DFT results

| Compound | Case | Theory | Remark | Result |
|---|---|---|---|---|
| thermal ALD of Ni2Si on Ni-terminated δ-Ni2Si(100) (axes b < a < c) from NiCp(NO), then SiH2I2 | doses: 10 Pa for 2 s then 100 Pa for 10 s, with 5 s purges | a mean-field microkinetic model on r²SCAN+rVV10//rev-vdW-DF2 (worse than guessing on published processes) | this model missed its lab check; the precursor already loosens a ligand as it lands; the model has no sink for the precursor's carbon, so any that stays limits growth; some by-products' volatility is assumed; saturation is unsure, as dense layers rebuild the surface; self-limited growth, off the film's composition, with solid SiC favoured | net Ni growth per cycle (200 °C) 6.5 atoms/nm²; net Si growth per cycle (200 °C) 13 atoms/nm²; net Ni growth per cycle (300 °C) 6.1 atoms/nm²; net Si growth per cycle (300 °C) 12 atoms/nm² |
| thermal ALD of NiSi on Ni/Si-terminated NiSi(111) from Ni(iPr-amd)2, then SiCl4, then H2 | doses: 10 Pa for 2 s then 100 Pa for 10 s then 100 Pa for 10 s, with 5 s purges, iPr-amd: N,N'-diisopropylacetamidinate | a mean-field microkinetic model on optB88-vdW//rev-vdW-DF2 (worse than guessing on published processes) | this model missed its lab check; growth from the precursor alone may be false; the precursor already loosens a ligand as it lands; the model has no sink for the precursor's carbon, so any that stays limits growth; self-limited growth, off the film's composition, with solid C favoured | net Ni growth per cycle (400 °C) 1.5 atoms/nm²; net Si growth per cycle (400 °C) 0.00 atoms/nm² |
| NiSi2-on-NiSi2(111) thermal ALD (Si-terminated starting surface, Ni(CO)4 pulse then SiH3CH3 pulse) | doses: 10 Pa for 2 s then 100 Pa for 10 s, with 5 s purges | a mean-field microkinetic model on rev-vdW-DF2 (worse than guessing on published processes) | this model missed its lab check; growth from the precursor alone may be false; the model has no sink for the precursor's carbon, so any that stays limits growth; saturation is unsure, as dense layers rebuild the surface; no growth of NiSi2, with solid SiO2 favoured; that may be false, as this functional puts deposition too far uphill; not yet steady | net Ni growth per cycle (100 °C) 0.00 atoms/nm²; net Si growth per cycle (100 °C) 0.00 atoms/nm² |